Calculations on B2SbP (P-4m2, tetragonal) with HSE06@PBE yield a calculated Eg of 1.2 eV. Calculations on cubic silicon diarsenide with PBE+D3 yield a calculated Eg of 0.0 eV. With SCAN, we obtain for K2TaBiO6 (P4/mmm) (on the lattice of K2TaNbO6) a calculated Eg of 0.0 eV. With PBEsol+D3(BJ), we obtain for cubic perovskite potassium zinc trifluoride (Pm-3m, cubic) a calculated Eg of 3.8 eV. With GW (G₀W₀@PBE), we obtain for lutetium gallium oxide (LuGaO3) (P3m1, trigonal) (-3.6% biaxial strain parallel to (0001)) (remark: doubtful) a calculated Eg of 0.3 eV. Calculations on InAl3P2As2 (Pm, monoclinic) (+0.8% biaxial strain parallel to (001)) with HSE yield a calculated Eg of 1.8 eV. With HSE06+D3(BJ), we obtain for cadmium zinc selenide (CdZn2Se3) (P3m1, trigonal) a calculated Eg of 1.7 eV. Calculations on tin silicide (SnSi11) (P-4m2, tetragonal) ((001) biaxial strain, ε∥ = +3%, ε⊥ = 0) with PBE+D2 yield a calculated Eg of 0.3 eV. Calculations on defect chalcopyrite zinc indium telluride (+1% biaxial strain parallel to (001)) with revPBE+D3(BJ) yield a calculated Eg of 1.1 eV. In experiments on unstrained ZnIn2Te4 (I-4), the band gap is 1.4 eV (indirect, photoconductivity). Calculations on cadmium mercury sulfide (CdHgS2) (R3m, rhombohedral) (+1% strain applied along the [11-20] axis) with PBE+D3(BJ) (remark: doubtful: the gap is so narrow that the bands may be crossed or inverted) yield a calculated Eg of 0.1 eV. With SCAN, we obtain for an atomically thin sheet of Ti2GeO2 (in the V2GeO2 lattice) a calculated Eg of 0.0 eV. With HSE06@PBE, we obtain for SnGe3O8 (Immm) (+0.8% uniaxial strain along [010]) a calculated Eg of 3.0 eV.